{"compound": "Sc2ZnAl", "space_group": "P4/mmm", "system": "ε_biax = +3% in the (110) plane, all other strains zero", "method": "r2SCAN", "mean distance to the closest neighbouring atom [Å]": 2.918, "distance from zinc to the closest atom in its first coordination shell [Å]": 2.900, "first-shell Zn bond distance (max.) [Å]": 2.958}
{"compound": "AuGaSSe", "space_group": "P63mc", "system": "on the lattice of InGaSSe", "method": "r2SCAN+D3(BJ)", "mean distance to the closest neighbouring atom [Å]": 2.439, "average of the 4 shortest interatomic distances from the Au site [Å]": 2.479}
{"compound": "KC2O2", "space_group": "C2/m", "system": "in the RbC2O2 lattice", "method": "PBEsol", "mean distance to the closest neighbouring atom [Å]": 1.576, "average of the 6 shortest interatomic distances from the K site [Å]": 2.886}
{"compound": "AlN", "space_group": "Fm-3m", "system": "-1.5% biaxial strain in the (111) plane, other dimensions held", "method": "r2SCAN", "mean distance to the closest neighbouring atom [Å]": 1.997, "distance from aluminum to the closest atom in its first coordination shell [Å]": 1.997, "first-shell Al bond distance (max.) [Å]": 1.997}
{"compound": "Mg6CdO7", "space_group": "R-3m", "system": "on the lattice of Mg6ZnO7", "method": "r2SCAN", "mean distance to the closest neighbouring atom [Å]": 2.087, "average of the 6 shortest interatomic distances from the Cd site [Å]": 2.288}
{"compound": "Au2Ag", "space_group": "I4/mmm", "system": "in the Au2In lattice", "method": "PBEsol", "mean distance to the closest neighbouring atom [Å]": 2.817, "average of the 10 shortest interatomic distances from the Ag site [Å]": 2.917}
{"compound": "SrB2PtO6", "space_group": "R-3", "system": "+3% biaxial strain in the (11-20) plane, other dimensions held", "method": "r2SCAN", "mean distance to the closest neighbouring atom [Å]": 1.569, "distance from boron to the closest atom in its first coordination shell [Å]": 1.383, "first-shell B bond distance (max.) [Å]": 1.389}
{"compound": "Sc2AlGaN4", "space_group": "C2/m", "system": "ε_biax = +2.4% in the (001) plane, all other strains zero", "method": "r2SCAN", "mean distance to the closest neighbouring atom [Å]": 2.139, "distance from nitrogen to the closest atom in its first coordination shell [Å]": 2.093, "first-shell N bond distance (max.) [Å]": 2.259}
{"compound": "Ti4C5", "space_group": "I4/m", "system": "in the Ti4N5 lattice", "method": "r2SCAN", "mean distance to the closest neighbouring atom [Å]": 2.053, "d_avg (C site to first-shell neighbours) [Å]": 2.083}
{"compound": "diamond (carbon)", "system": "under uniaxial strain of +2.4% in the [111] direction, other dimensions fixed", "method": "r2SCAN", "mean distance to the closest neighbouring atom [Å]": 1.547, "distance from carbon to the closest atom in its first coordination shell [Å]": 1.547, "first-shell C bond distance (max.) [Å]": 1.580}
{"compound": "Ba2MgB2O6", "space_group": "C2/m", "system": "in the Sr2MgB2O6 lattice", "method": "PBEsol", "mean distance to the closest neighbouring atom [Å]": 1.663, "average of the 9 shortest interatomic distances from the Ba site [Å]": 2.702}
{"compound": "Ni2CuGa3", "space_group": "P-3m1", "system": "on the lattice of Ni2CuAl3", "method": "r2SCAN", "mean distance to the closest neighbouring atom [Å]": 2.489, "d_avg (Ga site to first-shell neighbours) [Å]": 2.635}
{"compound": "CuSbTe", "space_group": "C2/c", "system": "in the AuSbTe lattice", "method": "r2SCAN", "mean distance to the closest neighbouring atom [Å]": 2.615}
{"compound": "Cu2TiAs2", "space_group": "P-3m1", "system": "in the Cu2HfAs2 lattice", "method": "r2SCAN", "mean distance to the closest neighbouring atom [Å]": 2.488, "average of the 6 shortest interatomic distances from the Ti site [Å]": 2.706}
{"compound": "CaZnSi2", "space_group": "R-3m", "system": "on the lattice of CaZnGa2", "method": "r2SCAN", "mean distance to the closest neighbouring atom [Å]": 2.686, "average of the 3 shortest interatomic distances from the Si site [Å]": 2.516}
{"compound": "Ir2PdGa3", "space_group": "P4/mmm", "system": "+3% [100]/[001] shear strain", "method": "r2SCAN", "mean distance to the closest neighbouring atom [Å]": 2.608, "distance from gallium to the closest atom in its first coordination shell [Å]": 2.595, "first-shell Ga bond distance (max.) [Å]": 3.247}
{"compound": "NiMgGe", "space_group": "P4/nmm", "system": "in the NiAlGe lattice", "method": "r2SCAN", "mean distance to the closest neighbouring atom [Å]": 2.409, "average of the 10 shortest interatomic distances from the Mg site [Å]": 2.720}
{"compound": "Cd2HgZn3Se6", "space_group": "P3m1", "system": "in the Cd2HgZn3S6 lattice", "method": "HSE06", "mean distance to the closest neighbouring atom [Å]": 2.420, "average of the 4 shortest interatomic distances from the Se site [Å]": 2.457}
{"compound": "MgCd3S3Se", "space_group": "P3m1", "system": "ε_biax = +2.4% in the (0001) plane, all other strains zero", "method": "r2SCAN", "mean distance to the closest neighbouring atom [Å]": 2.580, "distance from sulfur to the closest atom in its first coordination shell [Å]": 2.552, "first-shell S bond distance (max.) [Å]": 2.591}
{"compound": "ZrWGe", "space_group": "P-62m", "system": "in the TiWGe lattice", "method": "r2SCAN", "mean distance to the closest neighbouring atom [Å]": 2.589, "average of the 13 shortest interatomic distances from the Zr site [Å]": 2.915}
{"compound": "Sc6Sn2C", "space_group": "P-3m1", "system": "in the Sc6Sn2O lattice", "method": "r2SCAN", "mean distance to the closest neighbouring atom [Å]": 2.419, "average of the 6 shortest interatomic distances from the C site [Å]": 2.208}
{"compound": "Sn2Pb3Se2Te3", "space_group": "R3m", "system": "under uniaxial strain of -2.4% in the [1-100] direction, other dimensions fixed", "method": "r2SCAN", "mean distance to the closest neighbouring atom [Å]": 3.076, "distance from selenium to the closest atom in its first coordination shell [Å]": 2.967, "first-shell Se bond distance (max.) [Å]": 3.118}
{"compound": "rock-salt SnTe", "space_group": "Fm-3m", "system": "-2.25% uniaxial strain along [001], other dimensions held", "method": "PBEsol", "mean distance to the closest neighbouring atom [Å]": 3.072, "distance from tellurium to the closest atom in its first coordination shell [Å]": 3.072, "first-shell Te bond distance (max.) [Å]": 3.142}
{"compound": "LaCaSi4", "space_group": "I-4m2", "system": "in the SrCaSi4 lattice", "method": "r2SCAN", "mean distance to the closest neighbouring atom [Å]": 2.595, "average of the 12 shortest interatomic distances from the La site [Å]": 3.239}
{"compound": "SrCaAuAs", "space_group": "F-43m", "system": "in the SrCaAuSb lattice", "method": "r2SCAN", "mean distance to the closest neighbouring atom [Å]": 3.335, "average of the 8 shortest interatomic distances from the As site [Å]": 3.335}
{"compound": "Al3Ru2", "space_group": "P-3m1", "system": "in the Al3Ni2 lattice", "method": "r2SCAN", "mean distance to the closest neighbouring atom [Å]": 2.385, "average of the 11 shortest interatomic distances from the Ru site [Å]": 2.549}
{"compound": "hexagonal tungsten carbide", "space_group": "P-6m2", "system": "+6.75% [0001]/[11-20] shear strain", "method": "r2SCAN", "mean distance to the closest neighbouring atom [Å]": 2.140, "distance from tungsten to the closest atom in its first coordination shell [Å]": 2.140, "first-shell W bond distance (max.) [Å]": 2.266}
{"compound": "Ti2SSeTe2", "space_group": "Pm", "system": "in the Hf2SSeTe2 lattice", "method": "r2SCAN+D3(BJ)", "mean distance to the closest neighbouring atom [Å]": 2.594, "average of the 6 shortest interatomic distances from the Ti site [Å]": 2.677}
{"compound": "hexagonal ZrO", "space_group": "P-62m", "system": "+3.6% shear strain between [0001] and [1-100]", "method": "r2SCAN", "mean distance to the closest neighbouring atom [Å]": 2.171, "distance from oxygen to the closest atom in its first coordination shell [Å]": 2.143, "first-shell O bond distance (max.) [Å]": 2.303}
{"compound": "LiVOsGe", "space_group": "F-43m", "system": "on the lattice of LiVOsSi", "method": "r2SCAN", "mean distance to the closest neighbouring atom [Å]": 2.534, "average of the 8 shortest interatomic distances from the Ge site [Å]": 2.534}
{"compound": "titanium orthosilicate", "space_group": "Cmmm", "system": "+3% [010]/[001] shear strain", "method": "r2SCAN", "mean distance to the closest neighbouring atom [Å]": 1.814, "distance from oxygen to the closest atom in its first coordination shell [Å]": 1.789, "first-shell O bond distance (max.) [Å]": 1.997}
{"compound": "NaIn2GaI4", "space_group": "P2/m", "system": "under uniaxial strain of +1.5% in the [001] direction, other dimensions fixed", "method": "r2SCAN", "mean distance to the closest neighbouring atom [Å]": 3.341, "distance from indium to the closest atom in its first coordination shell [Å]": 3.472, "first-shell In bond distance (max.) [Å]": 3.532}